DFT results

At the HSE06 (partly with r2SCAN force constants) + T-matrix and Boltzmann transport level, the point defect Sc_C in 3C-silicon carbide (space group F-43m) (charge +3, Sc relaxed off the site, like an interstitial beside a vacancy, no free-carrier scattering, 1e20 defects/cm³) (remark: the same calculation in r2SCAN missed its lab check on dopants that give free carriers; the defect's scattering is probably a little low; from a small supercell, whose images affect the defect strongly; rough, as an atom is too loosely held to be harmonic) shows a kL (T = 200 K) of 171 W/m·K, a kL (T = 400 K) of 119 W/m·K and a kL (T = 600 K) of 93.4 W/m·K.
At the HSE06 level, the point defect Cu_Hf in HZO (HfZrO4) (space group P21) (an ordered alloy) shows a dNN(Cu–O) at q = +3 of 1.79 Å, a displacement of Cu from the lattice site in charge state +3 of 0.94 Å, a dNN(Cu–O) at q = +1 of 1.90 Å, a displacement of Cu from the lattice site in charge state +1 of 0.46 Å, a dNN(Cu–O) at q = -1 of 1.93 Å and a displacement of Cu from the lattice site in charge state -1 of 0.33 Å.
At the r2SCAN with semicore states level, an O atom (bonded to 3 Ga at 1.86 to 2.02 Å) in amorphous oxide of Ga and Zn in the atomic ratio 2:1 (defect-free, quenched sample 2) (remark: such values missed their lab check; a learned potential made the glass) shows a ¹⁷O quadrupole coupling constant (C_Q) of 3.68 MHz.
At the optB88-vdW//r2SCAN+rVV10 level, the reaction O-H* + HfCl4 → O-HfCl3* + HCl at a full inhibitor layer of (dimethylamino)trimethylsilane (bound by SiMe3(NMe2) + H* → SiC3H9* + C2H7N; 2.5 per nm²) on disordered RuO2 layer on Ru(0001), with 3.8 OH per nm² (a model of ruthenium's native oxide) (1.57 nm² cell) (remark: not checked against measurements; its electronic state is in doubt; one patch of a glass that a learned potential made; other bonds change too; the inhibitors move aside, over an unknown barrier; the top may be a constrained point on the way into the layer) shows a ΔE‡ relative to the separated reactants of 0.35 eV and a shift of the transition-state energy by the inhibitor, inhibited less uninhibited surface, each at its best site of 1.24 eV.
At the r2SCAN level, Mo on Hf's site in monoclinic HfO2 (space group P21/c) (net spin 2 μB at charge 0 and 3 μB at charge -1) (remark: such values missed their lab check) shows an E(q = 0, Req of q = -1) − E(q = 0, Req of q = 0) of 1.24 eV, a Huang–Rhys S of the final charge state 0 after a vertical transition at the geometry of charge state -1 of 30, an effective vibrational energy ħΩ of the charge 0 state along the 0/-1 configuration coordinate of 36 meV, an E(q = -1, Req of q = 0) − E(q = -1, Req of q = -1) of 1.28 eV, a Huang–Rhys S of the final charge state -1 after a vertical transition at the geometry of charge state 0 of 38 and an effective vibrational energy ħΩ of the charge -1 state along the 0/-1 configuration coordinate of 29 meV.
According to PBEsol on rescaled r2SCAN geometries, a free-standing [110] nanowire (d = 0.55 nm) of gold (Au) (space group Fm-3m) (4 atoms per repeat) (remark: this method missed its lab check on elements' work functions) has a Φ of 5.31 eV.
At the r2SCAN+rVV10 level, the reaction [C2F3O2]* + Ru(EtCp)2 → EtCp* + [C2F3O2]Ru(EtCp) (Ru(EtCp)2 = bis(ethylcyclopentadienyl)ruthenium) at a full inhibitor layer of CF3COOH (bound by CF3COOH + NH2* → C2O2F3* + NH3; 3.4 per nm²), less one molecule per cell, on amorphous Si3N4 with 4.3 NH2 and 4.3 NH per 100 Å² of surface (1.16 nm² cell) (remark: not checked against measurements; from a constrained structure, not a true saddle; its edge-sharing tetrahedra may be unusually reactive; one patch of a glass that a learned potential made; the slab has a lower form) shows a ΔE‡ relative to the separated reactants of 4.14 eV and an activation barrier from the adsorbed state of 5.05 eV.
According to HSE06 on r2SCAN geometries, an In atom (bonded to 6 O; 3.94 Å from the defect) at interstitial H (charge -1; as H on metal; nearest metals Ga at 1.6 Å, Zn at 1.8 Å, Zn at 2.5 Å, Ga at 2.6 Å and Zn at 2.7 Å) in a-InGaZnO4 obtained at a quenching rate of 3 K ps⁻¹ (remark: such values missed their lab check, which had only other elements; a learned potential made the glass; usually not the lowest form at this charge) has a ¹¹⁵In quadrupolar coupling constant C_Q of -275 MHz.
At the optB88-vdW//rev-vdW-DF2 level, the reaction CH3CH(CH3)NC(CH2)NC(CH3)CH3* → CH3CH(CH2)NC(CH2)NC(CH3)CH3* + H* on Ni/Si-terminated NiSi(111) (remark: the same calculation in rev-vdW-DF2 missed its lab check) shows an energy barrier for the surface reaction from the adsorbed initial state of 1.86 eV.
At the RPBE//rev-vdW-DF2 level, Rh(CH2CHCH2)2 on Si-terminated MnP-type RhSi(011), axes b < a < c (remark: the same calculation in rev-vdW-DF2 missed its lab check) shows a formation energy relative to Rh(s), CH4(g) and H2(g) of 6.64 eV.
At the B2GP-PLYP-D3(BJ)//ωB97X-D3(BJ) level, the gas-phase dissociative ionization e⁻ + SnH3Et → SnH2Et + H⁺ + 2 e⁻ (remark: not checked against measurements) shows a thermochemical onset at 0 K of 16.72 eV.
At the r2SCAN on HSE06 geometries level, a vacancy of Ge in zinc-blende SiGe (space group F-43m) (an ordered alloy, charge -1, spin 1/2, about Cs symmetry, nucleus: Si with 4 Ge at 2.40 to 2.43 Å, 7.52 Å from the atom with the most spin) (remark: a lower, rearranged state exists; the state is in doubt; the ground state is unsure) shows a spin density integrated over the atom's Voronoi cell of 0.035 electrons.
According to r2SCAN+rVV10, the reaction Si-H + H2S → Si-SH + H2 of one molecule with one Si-H bond in hydrogenated silicon nitride glass (SiN:H, H atomic fraction 20%) represented by Si44N62H26 (at one 1.48 Å bond picked as typical, with the attacked Si bonded to 1 H and 3 N, and the leaving H to 1 Si) (remark: the glass is a bond-switching model) has a calculated E_LUMO − E_HOMO at Γ for the starting cell without the molecule of 4.42 eV, a calculated Eg(Γ) of the cell in the reactant complex of 4.36 eV, a calculated supercell bandgap at the Γ point in the transition state of 4.24 eV and a calculated zone-center band gap of the reacted supercell of 4.39 eV.
According to LAK on r2SCAN geometries, a Zn atom (bonded to 4 O at 1.88 to 2.05 Å) in In-Ga-Zn oxide (amorphous, 5:1:6 metal atomic ratio) (defect-free, quenched sample 1) (remark: such values missed their lab check; a learned potential made the glass; the sign means little, as η is near 1) has a ⁶⁷Zn quadrupolar coupling constant C_Q of 22.8 MHz.
According to r2SCAN, an unsupported 1.17-nm-thick nanosheet with (100) faces, made of niobium phosphide (NbP) (space group I41md) (7 atomic layers, 300 K, current along [010], by projection on atomic spheres) (remark: magnetic here, unlike the bulk, perhaps spuriously; functionals differ widely on its moments) has a fraction of the ballistic conductance carried by layer 1 from the top (Nb/P) of 20.4 %, a fraction of the ballistic conductance carried by layer 2 from the top (Nb/P) of 12.7 %, a fraction of the ballistic conductance carried by layer 3 from the top (Nb/P) of 12.5 % and a fraction of the ballistic conductance carried by layer 4 from the top (Nb/P) of 8.8 %.
At the r2SCAN-D4/SMD//B3LYP-D4 level, the aqueous cleavage of the Ge-S bond of Ge(OH)3-SGeH3 (a cluster model of sulfur-passivated germanium) by HF with H3O⁺ (3 further explicit waters, etchant at 1 mol/L, its parts already together, associative path) (remark: this method missed its lab check; the change with temperature is unreliable) shows a log10 k (Eyring, per bond, k in s⁻¹, 80 °C, 1 M preassociated etchant) of 2.8.
According to transition-state theory on HSE06-D3(BJ)//r2SCAN+rVV10, MoCl5 adsorbed on a full inhibitor layer of trimethoxy(propyl)silane (bound by Si(nPr)(OMe)3 + H* → SiC5H13O2* + CH4O; 2.8 per nm²), less one molecule per cell, on OH-terminated amorphous SiO2 (4.1 OH nm⁻²) (1.45 nm² cell) (remark: not checked against measurements; one patch of a glass that a learned potential made; the slab has a lower form; with estimated vibrations) has an activation energy of non-dissociative desorption at 400 °C (Arrhenius) of 1.17 eV, a 250 °C rate constant for desorption as the intact molecule, as log10(k/s⁻¹) of 6.7, a 400 °C rate constant for desorption as the intact molecule, as log10(k/s⁻¹) of 9.2 and a 550 °C rate constant for desorption as the intact molecule, as log10(k/s⁻¹) of 10.8.
At the r2SCAN+rVV10 level, wz-GaN with O impurities on 6.25% of anion lattice sites, compensated by vacancies on 2.08% of cation lattice sites (stress-free, Ga47N45O3 cell, single domain) (remark: not checked against measurements) shows an elastic stiffness constant C11 of 347 GPa, an elastic stiffness constant C12 of 131 GPa, an elastic stiffness constant C13 of 95 GPa, an elastic stiffness constant C33 of 381 GPa and an elastic stiffness constant C44 of 91 GPa.
At the ωB97X-D3(BJ) level, gaseous SiF(OH)2 (name: fluorodihydroxosilicon) shows a ZPE correction of 0.839 eV, a minimum harmonic frequency ω_min of 163 cm-1 and a highest vibrational frequency in the harmonic approximation of 3917 cm-1.
At the scalar-relativistic ωB97M-V level, the isolated neutral Mg–Si diatomic system (lowest electronic state found, relative to the separate atoms) (remark: not checked against measurements) shows an interaction energy at a separation of 1.4 Å of 13.06 eV, an interaction energy at a separation of 1.5 Å of 9.552 eV, an interaction energy at a separation of 1.6 Å of 6.634 eV, an interaction energy at a separation of 1.8 Å of 2.727 eV, an interaction energy at a separation of 2 Å of 0.636 eV and an interaction energy at a separation of 2.2 Å of -0.359 eV.
According to LAK on r2SCAN geometries, an H atom (neighbours In at 1.91 Å (which has 4 O), In at 1.93 Å (5 O); nearest O at 2.64 and 2.80 Å) at an O vacancy holding one H (charge 0; as H on metal; the missing O was bonded to 3 In and 1 Ga; nearest metals Ga at 1.8 Å, In at 2.4 Å, In at 2.5 Å, In at 2.6 Å and Ga at 3.4 Å) in In-Ga-Zn oxide (amorphous, 2:1:2 metal atomic ratio) (remark: a learned potential made the glass; it may ionize in a larger cell; this form is never the stable one in HSE06) has an integrated s spin density within the atom's PAW sphere of 0.024 electrons.
At the scalar-relativistic r2SCAN level, an isolated pair of neutral Be and Pb atoms (lowest electronic state found) shows a highest occupied molecular orbital (HOMO) energy at r = 0.45 Å of -6.50 eV, a highest occupied molecular orbital (HOMO) energy at r = 0.5 Å of -6.53 eV, a highest occupied molecular orbital (HOMO) energy at r = 0.6 Å of -5.63 eV, a highest occupied molecular orbital (HOMO) energy at r = 0.7 Å of -5.48 eV, a highest occupied molecular orbital (HOMO) energy at r = 0.8 Å of -5.50 eV and a highest occupied molecular orbital (HOMO) energy at r = 0.9 Å of -5.31 eV.
According to RPBE, a single Co adatom on Ir(111) (remark: the same calculation in r2SCAN+rVV10 missed its lab check on barriers) has a minimum activation energy for surface diffusion by hopping of 0.217 eV.
According to RPBE, the Zr vacancy on the Al/Zr-terminated (10-11) surface of P6/mmm Zr4Al3 (top atoms shifted to the lowest form found in the cut's own cell) (remark: the same calculation in r2SCAN missed its lab check on pure metals' adatoms; may include the magnetism of the slab's underside; uses lower magnetic states in which it wasn't relaxed) has a hopping barrier along [010] of 1.48 eV and a Q∥ (E_f + Em) for diffusion parallel to [010], stoichiometric crystal at 300 °C of 2.17 eV.
According to r2SCAN+rVV10, Ti on N's site in free-standing monolayer h-BN (remark: the same atoms are lower as another defect; such values missed their lab check) has a double donor level (+2/+1) above Ev of -1.12 eV, a CTL (+2/+1) w.r.t. vacuum of -7.16 eV, a donor level (+1/0) above Ev of 1.33 eV, a CTL (+1/0) w.r.t. vacuum of -4.71 eV, an acceptor level (0/-1) above Ev of 3.82 eV and a CTL (0/-1) w.r.t. vacuum of -2.22 eV.
At the transition-state theory on optB88-vdW//r2SCAN+rVV10 level, the reaction O-H* + Ru(EtCp)2 → O-Ru(EtCp)* + EtCpH (Ru(EtCp)2 = bis(ethylcyclopentadienyl)ruthenium) at a full inhibitor layer of trimethoxy(propyl)silane (bound by Si(nPr)(OMe)3 + H* → SiC5H13O2* + CH4O; 2.0 per nm²) on amorphous WO3 with an OH density of 4.1 nm⁻², as a model of native W oxide (1.46 nm² cell, gas at 10 Pa) (remark: not checked against measurements; a surface atom is drawn up, over an unknown barrier; no saddle was found; one patch of a glass that a learned potential made; the products lie above the transition state; with estimated vibrations) shows a base-10 logarithm of the per-site net rate in s⁻¹ at 150 °C, assuming no competing reactions of -25.6, a base-10 logarithm of the per-site net rate in s⁻¹ at 250 °C, assuming no competing reactions of -21.0 and a base-10 logarithm of the per-site net rate in s⁻¹ at 350 °C, assuming no competing reactions of -17.9.
At the rev-vdW-DF2 level, c-[CH2CH2CH2CH2CH2CH2] adsorbed on Mo3Si(110) with Si termination shows a ΔZPE of adsorption of -0.01 eV, a q_Bader(ads) of -0.04 e, a ΔWF on adsorption, 1.35 nm² per adsorbate of -0.26 eV and a highest harmonic vibrational frequency of the adsorbate of 2966 cm-1.
According to ωB97X-D3(BJ), gaseous B(OiPr)2⁻ (singlet, anion of: diisopropoxoboron) has a distance from central B to ligand O of 1.416 Å and a θ(O–B–O) of 105 deg.
At the r2SCAN+rVV10//rev-vdW-DF2 level, an adlayer of (CH3)3CN on Mo(111) (1.2 nm² cell) (remark: not checked against measurements; the surface itself rearranges; a forced packing, past saturation) shows a ΔEf per adsorbate at θ = 5.8 nm⁻² (ref. CH4(g), NH3(g), H2(g)) of 3.72 eV.
At the r2SCAN+rVV10 level, wurtzite AlN co-doped with Mg (25% of cation sites) and Ta (12.5% of cation sites) ((0001) film at +3% biaxial strain, one quasi-random Al30Mg12Ta6N48 cell, single domain) (remark: not checked against measurements) shows an e31 of -0.45 C/m², an e15 of -0.07 C/m² and an effective thin-film piezoelectric coefficient e31,f of -3.39 C/m².
At the r2SCAN+rVV10 level, one Xe atom in hydrogenated amorphous silicon carbide (SiC:H) with 42% H (modelled as Si40C44H60) (at one cell's lowest site, centred 2.22 Å from the nearest atom of the undisturbed glass, closest contact Xe to H 2.44 Å) (remark: not checked against measurements; the glass is a bond-switching model) shows an E_sol (vs. free gas, < 0 if bound) of 0.60 eV and a ZPE correction to E_sol of 0.01 eV.
According to r2SCAN+rVV10, a bixbyite In2O3(111) slab with 4.5 H adatoms per nm² on its originally bare surface (1.78 nm² cell) (remark: a rebuilt layer, which a real surface needn't reach; electrons probably enter the slab's conduction band, so it's sensitive to the cell and method) has a vacuum level shift relative to the unmodified surface, referenced to the electrostatic potential deep in the slab of -0.85 eV.